r²SCAN run on Sc5TiRh6 in Cmmm finished: electrons per atom (filled shells, Sc 3d) = 1.8, band centre from the Fermi level (filled shells, Sc 3d) = -2.92 eV, electrons per atom (filled shells, Ti 3d) = 2.7, band centre from the Fermi level (filled shells, Ti 3d) = -2.81 eV, electrons per atom (filled shells, Rh 4d) = 8.4, band centre from the Fermi level (filled shells, Rh 4d) = -3.18 eV
r²SCAN run on HfTiMnFe in F-43m finished: electrons per atom (filled shells, Hf 5d) = 3.3, band centre from the Fermi level (filled shells, Hf 5d) = -2.22 eV, electrons per atom (filled shells, Ti 3d) = 2.9, band centre from the Fermi level (filled shells, Ti 3d) = -1.66 eV, electrons per atom (filled shells, Mn 3d) = 5.7, band centre from the Fermi level (filled shells, Mn 3d) = -2.54 eV
r²SCAN run on Sc2NiPdGa4 in Amm2 finished: electrons per atom (filled shells, Ga 4s) = 1.1, band centre from the Fermi level (filled shells, Ga 4s) = -6.85 eV, electrons per atom (filled shells, Ga 4p) = 2.4, band centre from the Fermi level (filled shells, Ga 4p) = -3.19 eV
r²SCAN run on Sc4SnAsSe2 in P2/m finished: electrons per atom (filled shells, As 4s) = 1.6, band centre from the Fermi level (filled shells, As 4s) = -11.47 eV, electrons per atom (filled shells, As 4p) = 4.1, band centre from the Fermi level (filled shells, As 4p) = -3.30 eV, electrons per atom (filled shells, Se 4p) = 4.8, band centre from the Fermi level (filled shells, Se 4p) = -4.79 eV
r²SCAN run on ordered AgGaTe0.5S1.5 in C2 finished: electrons per atom (filled shells, Ag 4d) = 9.9, band centre from the valence band top (filled shells, Ag 4d) = -3.16 eV, electrons per atom (filled shells, Ga 4s) = 1.0, band centre from the valence band top (filled shells, Ga 4s) = -7.76 eV, electrons per atom (filled shells, Ga 4p) = 1.7, electrons per atom (filled shells, Te 5s) = 1.7
r2SCAN+U run on Mn4Nb2O9 in Cc finished: electrons per atom (filled shells, Mn 3d) = 5.2, band centre from the valence band top (filled shells, Mn 3d) = -2.43 eV, electrons per atom (filled shells, Nb 4d) = 2.6, band centre from the valence band top (filled shells, Nb 4d) = -5.08 eV, electrons per atom (filled shells, O 2p) = 5.0, band centre from the valence band top (filled shells, O 2p) = -3.81 eV
r2SCAN+rVV10 run on Ca3Y4Te8 in C2/m finished: electrons per atom (filled shells, Y 4d) = 2.0, electrons per atom (filled shells, Te 5s) = 1.7, band centre from the Fermi level (filled shells, Te 5s) = -12.19 eV, electrons per atom (filled shells, Te 5p) = 4.9, band centre from the Fermi level (filled shells, Te 5p) = -3.79 eV
r²SCAN run on V6AuSn in Amm2 finished: electrons per atom (filled shells, V 3d) = 4.0, band centre from the Fermi level (filled shells, V 3d) = -1.65 eV, electrons per atom (filled shells, Au 5d) = 9.5, band centre from the Fermi level (filled shells, Au 5d) = -5.39 eV, electrons per atom (filled shells, Sn 5s) = 1.4, band centre from the Fermi level (filled shells, Sn 5s) = -8.60 eV
r²SCAN run on Mo3S4 in R-3 finished: electrons per atom (filled shells, Mo 4d) = 5.1, band centre from the Fermi level (filled shells, Mo 4d) = -2.99 eV, electrons per atom (filled shells, S 3p) = 4.4, band centre from the Fermi level (filled shells, S 3p) = -3.94 eV
r2SCAN+rVV10 run on Sb2S in P-3m1 finished: electrons per atom (filled shells, Sb 5s) = 1.8, band centre from the Fermi level (filled shells, Sb 5s) = -9.17 eV, electrons per atom (filled shells, Sb 5p) = 2.9, band centre from the Fermi level (filled shells, Sb 5p) = -3.76 eV, electrons per atom (filled shells, S 3p) = 4.6, band centre from the Fermi level (filled shells, S 3p) = -3.88 eV
r²SCAN run on LaPt2CuGa2 in Cmmm finished: electrons per atom (filled shells, Cu 3d) = 9.7, band centre from the Fermi level (filled shells, Cu 3d) = -3.33 eV, electrons per atom (filled shells, Ga 4s) = 1.2, band centre from the Fermi level (filled shells, Ga 4s) = -7.30 eV, electrons per atom (filled shells, Ga 4p) = 2.3, band centre from the Fermi level (filled shells, Ga 4p) = -3.78 eV
r²SCAN run on Y4Sn2Ge in C2/m finished: electrons per atom (filled shells, Y 4d) = 2.0, band centre from the Fermi level (filled shells, Y 4d) = -1.89 eV, electrons per atom (filled shells, Sn 5s) = 1.4, band centre from the Fermi level (filled shells, Sn 5s) = -7.56 eV, electrons per atom (filled shells, Sn 5p) = 3.1, band centre from the Fermi level (filled shells, Sn 5p) = -2.27 eV